compound  system  method  remark  result
pair of neutral Be and Cd atoms in vacuum  lowest-energy state found, classical scattering from the repulsive branch, as a function of c.m. collision energy  scalar-relativistic r2SCAN  not checked against measurements  momentum-transfer cross section (at 100 eV) 2.36 Å²; momentum-transfer cross section (at 300 eV) 1.30 Å²; momentum-transfer cross section (at 1000 eV) 0.566 Å²; momentum-transfer cross section (at 3000 eV) 0.237 Å²
pair of neutral Hf and Bi atoms in vacuum  lowest-energy state found, classical scattering from the repulsive branch, as a function of c.m. collision energy  scalar-relativistic r2SCAN  not checked against measurements  momentum-transfer cross section (at 100 eV) 6.05 Å²; momentum-transfer cross section (at 300 eV) 3.92 Å²; momentum-transfer cross section (at 1000 eV) 2.29 Å²; momentum-transfer cross section (at 3000 eV) 1.33 Å²
pair of neutral Nb and Ba atoms in vacuum  lowest-energy state found, classical scattering from the repulsive branch, as a function of c.m. collision energy  scalar-relativistic LDA  not checked against measurements  momentum-transfer cross section (at 100 eV) 5.54 Å²; momentum-transfer cross section (at 300 eV) 3.54 Å²; momentum-transfer cross section (at 1000 eV) 1.93 Å²; momentum-transfer cross section (at 3000 eV) 1.04 Å²
an isolated pair of neutral Mg and Tl atoms  lowest electronic state found, classical scattering by the repulsive part of the potential, by centre-of-mass energy  scalar-relativistic LDA  not checked against measurements  momentum-transfer cross section (at 100 eV) 4.04 Å²; momentum-transfer cross section (at 300 eV) 2.46 Å²; momentum-transfer cross section (at 1000 eV) 1.26 Å²; momentum-transfer cross section (at 3000 eV) 0.628 Å²
homonuclear pair of neutral phosphorus atoms in isolation  lowest-energy state found, classical scattering from the repulsive branch, as a function of c.m. collision energy  scalar-relativistic LDA  not checked against measurements  momentum-transfer cross section (at 100 eV) 2.97 Å²; momentum-transfer cross section (at 300 eV) 1.59 Å²; momentum-transfer cross section (at 1000 eV) 0.723 Å²; momentum-transfer cross section (at 3000 eV) 0.296 Å²
pair of neutral Br and Cs atoms in vacuum  lowest-energy state found, classical scattering from the repulsive branch, as a function of c.m. collision energy  scalar-relativistic Hartree-Fock  not checked against measurements  momentum-transfer cross section (at 100 eV) 5.87 Å²; momentum-transfer cross section (at 300 eV) 3.49 Å²; momentum-transfer cross section (at 1000 eV) 1.85 Å²; momentum-transfer cross section (at 3000 eV) 0.963 Å²
pair of neutral Rh and Pt atoms in vacuum  lowest-energy state found, classical scattering from the repulsive branch, as a function of c.m. collision energy  scalar-relativistic LDA  not checked against measurements  momentum-transfer cross section (at 100 eV) 5.01 Å²; momentum-transfer cross section (at 300 eV) 3.38 Å²; momentum-transfer cross section (at 1000 eV) 2.02 Å²; momentum-transfer cross section (at 3000 eV) 1.15 Å²
pair of neutral He and Zr atoms in vacuum  lowest-energy state found, classical scattering from the repulsive branch, as a function of c.m. collision energy  scalar-relativistic ωB97M-V  not checked against measurements  momentum-transfer cross section (at 100 eV) 1.64 Å²; momentum-transfer cross section (at 300 eV) 0.814 Å²; momentum-transfer cross section (at 1000 eV) 0.314 Å²; momentum-transfer cross section (at 3000 eV) 0.108 Å²
an isolated pair of neutral F and Re atoms  lowest electronic state found, classical scattering by the repulsive part of the potential, by centre-of-mass energy  scalar-relativistic ωB97M-V  not checked against measurements  momentum-transfer cross section (at 100 eV) 2.91 Å²; momentum-transfer cross section (at 300 eV) 1.82 Å²; momentum-transfer cross section (at 1000 eV) 0.981 Å²; momentum-transfer cross section (at 3000 eV) 0.485 Å²
an isolated pair of neutral Fe and Co atoms  lowest electronic state found, classical scattering by the repulsive part of the potential, by centre-of-mass energy  scalar-relativistic MP2  not checked against measurements; less sure, as one determinant describes the pair poorly; far from CCSD(T), as second order isn't enough  momentum-transfer cross section (at 100 eV) 2.93 Å²; momentum-transfer cross section (at 300 eV) 1.89 Å²; momentum-transfer cross section (at 1000 eV) 1.03 Å²; momentum-transfer cross section (at 3000 eV) 0.551 Å²
an isolated pair of neutral Sn atoms  lowest electronic state found, classical scattering by the repulsive part of the potential, by centre-of-mass energy  scalar-relativistic r2SCAN  not checked against measurements  momentum-transfer cross section (at 100 eV) 5.43 Å²; momentum-transfer cross section (at 300 eV) 3.59 Å²; momentum-transfer cross section (at 1000 eV) 2.05 Å²; momentum-transfer cross section (at 3000 eV) 1.11 Å²
pair of neutral C and Ta atoms in vacuum  lowest-energy state found, classical scattering from the repulsive branch, as a function of c.m. collision energy  scalar-relativistic CCSD(T)  not checked against measurements  momentum-transfer cross section (at 100 eV) 2.58 Å²; momentum-transfer cross section (at 300 eV) 1.56 Å²; momentum-transfer cross section (at 1000 eV) 0.781 Å²; momentum-transfer cross section (at 3000 eV) 0.366 Å²
pair of neutral Li and Ge atoms in vacuum  lowest-energy state found, classical scattering from the repulsive branch, as a function of c.m. collision energy  scalar-relativistic LDA  not checked against measurements  momentum-transfer cross section (at 100 eV) 1.65 Å²; momentum-transfer cross section (at 300 eV) 0.844 Å²; momentum-transfer cross section (at 1000 eV) 0.334 Å²; momentum-transfer cross section (at 3000 eV) 0.127 Å²
pair of neutral He and Zn atoms in vacuum  lowest-energy state found, classical scattering from the repulsive branch, as a function of c.m. collision energy  scalar-relativistic Hartree-Fock  not checked against measurements  momentum-transfer cross section (at 100 eV) 1.26 Å²; momentum-transfer cross section (at 300 eV) 0.582 Å²; momentum-transfer cross section (at 1000 eV) 0.229 Å²; momentum-transfer cross section (at 3000 eV) 0.0830 Å²
pair of neutral Ag and Pb atoms in vacuum  lowest-energy state found, classical scattering from the repulsive branch, as a function of c.m. collision energy  scalar-relativistic CCSD(T)  not checked against measurements  momentum-transfer cross section (at 100 eV) 5.82 Å²; momentum-transfer cross section (at 300 eV) 3.85 Å²
pair of neutral Mg and Ag atoms in vacuum  lowest-energy state found, classical scattering from the repulsive branch, as a function of c.m. collision energy  scalar-relativistic Hartree-Fock  not checked against measurements  momentum-transfer cross section (at 100 eV) 3.66 Å²; momentum-transfer cross section (at 300 eV) 2.18 Å²; momentum-transfer cross section (at 1000 eV) 1.07 Å²; momentum-transfer cross section (at 3000 eV) 0.511 Å²